r2SCAN+rVV10 gives CdZnTe2 in P3m1 (at 300 K) a phonon frequency below which 50% of the heat is carried of 32 cm⁻¹ and a phonon frequency below which 90% of the heat is carried of 75 cm⁻¹.